{"compound": "clean Pt(111) single-crystal surface", "system": "ordered monolayer of the phosphonic acid C18H39O3P (R-PO(OH)2 → RPO3* + H2, R = octadecyl), grafting density 4.28 molecules/nm², 2 per simulation cell", "method": "rev-vdW-DF2", "remark": "this kind of calculation missed its lab check", "ML thickness (top atom of uncoated substrate to top atom of film, leaving out H) [Å]": 20.1}
{"compound": "vacant O site near the interface of amorphous Al₂O₃ on bixbyite-phase In₂O₃(001)", "system": "3-coordinated site (all Al) in amorphous Al₂O₃, 3.0 Å away from interface 1", "method": "TASK", "remark": "one site in one model; shallow levels aren't counted; a lower structure may be missing", "most stable charge state from the valence-band maximum to the conduction-band minimum of bixbyite In₂O₃ [e]": 2}
{"compound": "LaAlO₃ glass", "system": "one H2 molecule, at one cell's bottleneck, in a ring of 1 Al, 3 La and 4 O atoms, centred 1.83 Å from the nearest atom of the undisturbed glass, closest contact H to O 1.89 Å", "method": "r2SCAN+rVV10", "remark": "not checked against measurements; a learned potential made the glass; for the intact gas, which may also react with the glass; a lower path may be missing", "percolation barrier for permeation through the glass, measured from the free gas [eV]": 1.36, "permeation-barrier zero-point correction ΔE_ZPE [eV]": 0.19}
{"compound": "alpha-aluminum oxide", "system": "nearest-neighbor C_Al–Zn_Al pair, charge +1, spin 1/2, about C1 symmetry, nucleus: O with 2 Al at 1.83 to 1.91 Å and 1 Zn at 1.94 Å, with the most spin", "method": "HSE06", "isotropic ¹⁷O hyperfine constant A_iso [MHz]": -51.4, "¹⁷O dipolar hyperfine coupling T (A∥ = a_iso + 2T) [MHz]": -123, "e²qQ/h for ¹⁷O [MHz]": -13.4, "asymmetry parameter η": 0.08, "spin density integrated over the atom's Voronoi cell [electrons]": 0.794, "PAW-sphere s spin population of the atom [electrons]": 0.012}
{"compound": "cubic CaF₂ (calcium fluoride)", "space_group": "Fm-3m, no. 225", "system": "nearest-neighbor V_Ca–Fᵢ pair, ground-state structure at each charge state q", "method": "HSE06", "remark": "not checked against measurements", "defect relaxation volume in charge state -2 at E_F = E_VBM [Å^3]": 23.5, "relaxation volume for q = -2, E_F at the CBM [Å^3]": -0.9}
{"compound": "methyl-terminated OSG (SiCOH) with Me/Si = 1.0 (Si₂₂C₂₂O₃₃H₆₆ cell)", "system": "one NO molecule, at one supercell's bottleneck, with a closest O–H contact of 2.50 Å and its centre 1.91 Å from the nearest atom of the empty host", "method": "transition-state theory on r2SCAN+rVV10", "remark": "not checked against measurements; the glass is a bond-switching model; the search can miss sites where the gas takes an electron or reacts; the top is approximate, as no saddle converged; uncertain by an order of magnitude or more; a real film may be far more permeable", "log10 permeability coefficient (mol m⁻¹ s⁻¹ Pa⁻¹) for that cell at 25 °C, dilute gas": -15.1, "log10 permeability coefficient (mol m⁻¹ s⁻¹ Pa⁻¹) for that cell at 200 °C, dilute gas": -14.9, "log10 permeability coefficient (mol m⁻¹ s⁻¹ Pa⁻¹) for that cell at 400 °C, dilute gas": -14.7}
{"compound": "Si (silicon)", "system": "nearest-neighbor Ga_Si–Coᵢ pair, charge 0, spin 1, about C3v symmetry, nucleus: Ga with 4 Si at 2.35 to 2.45 Å and 1 Co at 2.43 Å, part of the defect, 2.43 Å from the atom with the most spin", "method": "DD-PBE0 on HSE06 geometries", "spin density integrated over the atom's Voronoi cell [electrons]": 0.072}
{"compound": "polar orthorhombic (Pca21) HfO2 with Sr on 6.25% of the cation sites and Nb on 12.5% of the cation sites", "system": "stress-free, one quasi-random Hf26Nb4Sr2O64 cell, lowest unconstrained path found for polarization reversal in 32 formula units", "method": "r2SCAN+rVV10", "saddle-point volume per cation site [Å^3]": 33.90, "theoretical E_g (at the transition state) [eV]": 3.5}
{"compound": "In₂O₃ glass", "system": "reaction In-O + H2S → In-SH + H-O of one molecule with one In-O bond, one scissile bond of 2.12 Å selected for a low-lying transition state, with 6 O around the target In and 3 In around the leaving O, whose other bonds are at 93° and 102° to it", "method": "rev-vdW-DF2 on r2SCAN+rVV10 geometries", "remark": "the same calculation in r2SCAN+rVV10 missed its lab check on reaction energies; a learned potential made the glass; other bonds change too; the search is unsure in glasses with a metal; the molecule falls apart with no barrier", "ΔE_rxn (vs. free molecule + empty glass, negative = favourable) [eV]": 1.23}
{"compound": "reaction RuCp2* → Ru(cyclo[CCHCHCHCH])(Cp)* + H* on Ru/Si-terminated CsCl-type RuSi(110)", "method": "rev-vdW-DF2", "remark": "this method missed its lab check; the barrier may be too low, as DFT didn't follow the whole path", "transition-state level on the energy profile, with the gas-phase reactant as zero [eV]": -0.25}
{"compound": "Si(001)–HfSiO₄ interface", "system": "Si dangling bond (backed by two Si and one O) (charge 0; spin moment 1 μB; 0.6 Å into the Si from the interface; nearest its centre are Si at 0.0 Å, O at 1.7 Å and Si at 2.3 Å) in a stack", "method": "PBEsol on HSE06 geometries", "remark": "atoms' shifts narrowly missed their lab check; one small model of the interface", "defect-induced O 1s BE shift in the initial-state approximation (one atom, 4.1 Å from the defect center) [eV]": 0.04, "defect-induced Si 2p BE shift in the initial-state approximation (one atom, 4.2 Å from the defect center) [eV]": 0.01}
{"compound": "hexagonal La2O3", "space_group": "P-3m1", "system": "Sn on La's site, charge -2, spin 1/2, about C1 symmetry, nucleus: La with 7 O at 2.34 to 3.05 Å, 3.67 Å from the atom with the most spin", "method": "DD-PBE0 on HSE06 geometries", "remark": "this charge is never the stable one", "spin density integrated over the atom's Voronoi cell [electrons]": 0.048}
{"compound": "Ta2N", "space_group": "P-31m", "system": "P trapped at a vacancy of N, the lowest of the inequivalent N sites", "method": "PBEsol on rescaled r2SCAN geometries", "remark": "not checked against measurements; the lowest interstitial has a host atom off its site, which may take a high barrier to reach; in the undisturbed crystal it would dissolve less, bind to vacancies more strongly and perhaps move faster", "log10 of the vacancy-to-host-atom ratio at which half of the phosphorus is trapped at 100 °C": -29.9, "log10 of the vacancy-to-host-atom ratio at which half of the phosphorus is trapped at 400 °C": -16.5, "log10 of the vacancy-to-host-atom ratio at which half of the phosphorus is trapped at 800 °C": -10.3}
{"compound": "the gas-phase dissociation BMe3(SMe2) → BMe2(SMe2) + CH3", "method": "r2SCAN-D4//ωB97X-D3(BJ)", "remark": "not checked against measurements", "D_0 [eV]": 3.35}
{"compound": "O-site N with added F close to the a-Al₂O₃/a-InGaZnO₄ interface", "system": "d_int = 2.5 Å (in a-InGaZnO₄, from interface #1)", "method": "HISS", "remark": "one site in one model; not checked against measurements", "energy released on binding a free F atom, with the defect in charge state -1 both before and after [eV]": 3.26}
{"compound": "interstitial O atom in the vicinity of the a-HfO₂/a-InGa₃Zn₂O₈ interface", "system": "1.1 Å from interface 1 on the a-InGa₃Zn₂O₈ side, q = +2: 1 Hf + 1 O neighbours, q = -2: 1 Ga + 1 Hf + 1 In neighbours", "method": "HSE06", "remark": "one site in one model", "total spin magnetisation in charge state +1 [μB]": 1, "shortest bond distance from the O atom, to a neighboring O, charge state +1 [Å]": 1.311, "atomic charge of O in the intrinsic atomic orbital basis, charge state +1 [e]": -0.36, "Hirshfeld spin on the main spin-bearing atom, O, q = +1 [μB]": 0.46}